Q: What does DFT-PBE give for tetragonal CuAl (P4/mmm, #123) (-2% biaxial strain in the (110) plane)?
A: The density of states within about 0.2 eV of the Fermi energy is 0.315 states/eV per atom, the avg. Fermi velocity v_F is 9.222 10⁵ m/s, the strain-induced change in total energy is 8.832 meV atom⁻¹ and the mean in-plane stress (negative in compression) is -5.415 GPa.

Task: estimate the DFT-PBE result for tetragonal FeTiSr2O6 (P4/mmm, #123).
Answer: density of states within about 0.2 eV of the Fermi energy 0.163 states/eV per atom, spin polarization around the Fermi energy -44.70 % and maximum spin magnetic moment on a single atom 2.860 μB

Q: What does rSCAN give for rhombohedral In3Cu (R-3m, #166)?
A: The density of states within about 0.2 eV of the Fermi energy is 0.348 states/eV per atom.

Q: What does AM05+SOC give for rocksalt neodymium monotelluride?
A: The density of states within about 0.2 eV of the Fermi energy is 4.879 states/eV per atom, the avg. Fermi velocity v_F is 0.485 10⁵ m/s and the maximum spin magnetic moment on a single atom is 3.443 μB.
As measured, it has an ordered moment of 1.1 μB (cubic, for Nd, 4.2 K).

Q: What does DFT-PBEsol give for Pd6AlBBi (P-6) (-3.6% uniaxial strain along [0001])?
A: The density of states within about 0.2 eV of the Fermi energy is 0.326 states/eV per atom, the strain-induced change in total energy is 8.147 meV atom⁻¹ and the stress along the uniaxial loading direction (positive for tension) is -5.011 GPa.

Task: estimate the DFT-PBEsol result for Au2Ag3Pd3In2 (Pm) (Pm order with 58% unlike pairs).
Answer: density of states within about 0.2 eV of the Fermi energy 0.359 states/eV per atom and configurational energy relative to the ordered Pm structure containing 67% unlike pairs 5.700 meV atom⁻¹

Task: estimate the DFT-PBE result for chromium aluminium carbide MAX phase.
Answer: density of states within about 0.2 eV of the Fermi energy 0.844 states/eV per atom

Task: estimate the TPSS result for rhombohedral VTi2Hf2N5 (R3m, #160).
Answer: density of states within about 0.2 eV of the Fermi energy 0.459 states/eV per atom

Q: What does DFT-PBEsol give for trigonal Rh3Si2 (P-3m1, #164) (+2% biaxial strain in the (0001) plane)?
A: The density of states within about 0.2 eV of the Fermi energy is 0.235 states/eV per atom, the strain-induced change in total energy is 11.52 meV atom⁻¹ and the mean in-plane stress (negative in compression) is 6.738 GPa.

Q: What does rev-vdW-DF2 give for GeSn2C2 (R3m)?
A: The density of states within about 0.2 eV of the Fermi energy is 0.336 states/eV per atom.

Task: estimate the DFT-PBE result for rhombohedral titanium monoaluminide (R-3m, #166).
Answer: density of states within about 0.2 eV of the Fermi energy 1.126 states/eV per atom and avg. Fermi velocity v_F 2.854 10⁵ m/s

Q: What does DFT-PBEsol give for MoVC2 (P-3m1)?
A: The density of states within about 0.2 eV of the Fermi energy is 0.722 states/eV per atom and the avg. Fermi velocity v_F is 3.125 10⁵ m/s.

Q: What does DFT-PBE give for tetragonal InAg (P4/mmm, #123)?
A: The density of states within about 0.2 eV of the Fermi energy is 0.353 states/eV per atom and the avg. Fermi velocity v_F is 11.90 10⁵ m/s.

Q: What does PBE+D3(BJ) give for trigonal SbTaS4 (P3m1, #156)?
A: The density of states within about 0.2 eV of the Fermi energy is 0.544 states/eV per atom.

Task: estimate the rev-vdW-DF2 result for rhombohedral PbSiPAs (R3m, #160).
Answer: density of states within about 0.2 eV of the Fermi energy 0.302 states/eV per atom and avg. Fermi velocity v_F 9.874 10⁵ m/s

Q: What does DFT-PBEsol give for monoclinic Ti3PtSiGe3 (Pm, #6) (on the lattice of PtNi3SiGe3)?
A: The density of states within about 0.2 eV of the Fermi energy is 0.721 states/eV per atom.

Task: estimate the vdW-DF result for rhombohedral ordered CdSe0.5Te0.5 (R-3m, #166).
Answer: density of states within about 0.2 eV of the Fermi energy 0.318 states/eV per atom and avg. Fermi velocity v_F 3.827 10⁵ m/s

Q: What does WC give for tetragonal Th2Si (I4/mcm, #140)?
A: The density of states within about 0.2 eV of the Fermi energy is 0.732 states/eV per atom.

Task: estimate the DFT-PBEsol result for Sr2NiCoO6 (P4/mmm) (-2.4% biaxial strain in the (100) plane).
Answer: density of states within about 0.2 eV of the Fermi energy 0.821 states/eV per atom, spin polarization around the Fermi energy -76.15 %, maximum spin magnetic moment on a single atom 1.785 μB, strain-induced change in total energy 12.50 meV atom⁻¹ and mean in-plane stress (negative in compression) -7.607 GPa

Task: estimate the WC result for L12 TiZn3 (Pm-3m).
Answer: density of states within about 0.2 eV of the Fermi energy 0.778 states/eV per atom and avg. Fermi velocity v_F 3.573 10⁵ m/s

Q: What does rSCAN give for tetragonal CdSnS2 (P4mm, #99) (remark: doubtful)?
A: The density of states within about 0.2 eV of the Fermi energy is 0.067 states/eV per atom.

Task: estimate the DFT (LDA) result for tetragonal Al2NiCo (P4/mmm, #123).
Answer: density of states within about 0.2 eV of the Fermi energy 0.546 states/eV per atom and avg. Fermi velocity v_F 3.963 10⁵ m/s

Q: What does optB88-vdW give for monoclinic Ni3PdGe4 (Pm, #6) (+3% uniaxial strain along [010], other dimensions held)?
A: The density of states within about 0.2 eV of the Fermi energy is 0.358 states/eV per atom.

Q: What does DFT (r2SCAN) give for monoclinic Ru3Ta3P2 (Pm, #6)?
A: The density of states within about 0.2 eV of the Fermi energy is 0.382 states/eV per atom.